Computed values

With r²SCAN, we obtain for V-doped Al at 650 K a solute misfit volume of -3.06 Å^3.